NbTa₂C₃ in P3̄m1 by DFT-HSE06 => density of states within about 0.2 eV of the Fermi level 0.273 states/eV per atom
(100)-oriented Al₆NiCo₅ surface in P2/m, 18.0 Å film by DFT-HSE06 => density of states within about 0.2 eV of the Fermi level 0.256 states/eV per atom
(110)-oriented CuPdHf surface in I4mm, 7.1 Å film by DFT-HSE06 => density of states within about 0.2 eV of the Fermi level 0.520 states/eV per atom
(110)-oriented La₂Mg₃Sr surface in P4/mmm, 5.6 Å film by v2-sregTM (remark: doubtful) => density of states within about 0.2 eV of the Fermi level 0.799 states/eV per atom
(112̄0)-oriented Ti₂Zr₂C₃N surface in R3̄m, 6.3 Å film by DFT-r2SCAN => density of states within about 0.2 eV of the Fermi level 0.427 states/eV per atom
(001)-oriented IrMoTi₃ surface in Cmcm, 4.4 Å film by r2SCAN+SOC => density of states within about 0.2 eV of the Fermi level 0.833 states/eV per atom
(110)-oriented NiFe₂Mn surface in P4mm, 5.2 Å film by DFT-HSE06 => density of states within about 0.2 eV of the Fermi level 0.208 states/eV per atom, spin polarisation near the Fermi level 19.20 %, largest spin moment on one atom 4.140 μB
SnCu₂P₂ in P3̄m1 by DFT-HSE06 => density of states within about 0.2 eV of the Fermi level 0.333 states/eV per atom
GaTi₄C₂S in P6̄m2 by DFT-HSE06 => density of states within about 0.2 eV of the Fermi level 0.203 states/eV per atom
Ga₂AuMgBa in Imm2 by DFT (LDA) => density of states within about 0.2 eV of the Fermi level 0.500 states/eV per atom
(001)-oriented Al₅Pd₆ surface in Immm, 19.3 Å film by DFT-r2SCAN => density of states within about 0.2 eV of the Fermi level 0.370 states/eV per atom
NbCoAl in Pnma, (100) surface, 9.0 Å film by r2SCAN+rVV10 => density of states within about 0.2 eV of the Fermi level 0.822 states/eV per atom
(100)-oriented In₂ScY₂ surface in P4/mbm, 7.8 Å film by DFT-HSE06 => density of states within about 0.2 eV of the Fermi level 0.724 states/eV per atom
(110)-oriented RhRu₄Sc₅ surface in P4/mmm, 4.5 Å film by optB88-vdW => density of states within about 0.2 eV of the Fermi level 0.790 states/eV per atom
Sc2Fe2CSn2 in C2/m, (010) surface, 6.7 Å film by r2SCAN+rVV10 => density of states within about 0.2 eV of the Fermi level 0.544 states/eV per atom, spin polarisation near the Fermi level -20.01 %, largest spin moment on one atom 2.521 μB
dinickel boride (Ni₂B) in Pnma, (010) surface, 9.6 Å film by DFT-PBEsol => density of states within about 0.2 eV of the Fermi level 0.548 states/eV per atom
MoNi4 in I4/m by HISS+SOC => density of states within about 0.2 eV of the Fermi level 0.555 states/eV per atom
(001)-oriented VTaSi surface in Pnma, 15.7 Å film by DFT-r2SCAN => density of states within about 0.2 eV of the Fermi level 0.551 states/eV per atom
Ti2NbCN2 in I4mm, (110) surface, 10.7 Å film by r2SCAN+SOC => density of states within about 0.2 eV of the Fermi level 0.361 states/eV per atom
(100)-oriented Al₅Co₂Ta surface in I4/mmm, 5.8 Å film by DFT-r2SCAN => density of states within about 0.2 eV of the Fermi level 0.328 states/eV per atom, largest spin moment on one atom 1.365 μB
(101)-oriented Cu₄Pt₅W surface in P4/mmm, 10.9 Å film by DFT-PBEsol => density of states within about 0.2 eV of the Fermi level 0.804 states/eV per atom
(112̄0)-oriented Al₂Ga₃PSb₄ surface in R3m, 6.4 Å film by DFT-PBEsol => density of states within about 0.2 eV of the Fermi level 0.107 states/eV per atom
Co₅Fe₂Ti in I4/mmm by DFT-r2SCAN (remark: doubtful) => density of states within about 0.2 eV of the Fermi level 0.780 states/eV per atom, spin polarisation near the Fermi level -18.01 %, largest spin moment on one atom 3.062 μB
Zn₄Sc₅La, (101)-cut slab, about 10 Å thick (on the ordered crystal's own axes), with Zr for the outermost Sc by DFT-PBEsol => density of states within about 0.2 eV of the Fermi level 1.302 states/eV per atom
(110)-oriented Zn₂PdHf surface in F4̄3m, 4.4 Å film by DFT-r2SCAN => density of states within about 0.2 eV of the Fermi level 0.621 states/eV per atom
Sr2Cu, (110) film, about 8 Å thick, with Pd for the outermost Cu by DFT-r2SCAN => density of states within about 0.2 eV of the Fermi level 0.567 states/eV per atom
(110)-oriented Zn₂NiSc₃ surface in P4/mmm, 6.8 Å film by HISS => density of states within about 0.2 eV of the Fermi level 0.636 states/eV per atom
Ca2Ir2In in P4/mbm, (100) surface, 10.3 Å film by DFT-HSE06 => density of states within about 0.2 eV of the Fermi level 0.352 states/eV per atom
Pt₄W in I4/m by MGGAC => density of states within about 0.2 eV of the Fermi level 0.758 states/eV per atom
AuGa2 in Fm-3m, (111) surface, 7.0 Å film by DFT-r2SCAN => density of states within about 0.2 eV of the Fermi level 0.388 states/eV per atom
(110)-oriented Heusler InAu₂Pr surface, 5.0 Å film by DFT-r2SCAN => density of states within about 0.2 eV of the Fermi level 1.075 states/eV per atom, spin polarisation near the Fermi level 60.41 %, largest spin moment on one atom 2.242 μB
(100)-oriented PdMgSr surface in Pnma, 11.3 Å film by DFT-PBEsol => density of states within about 0.2 eV of the Fermi level 0.512 states/eV per atom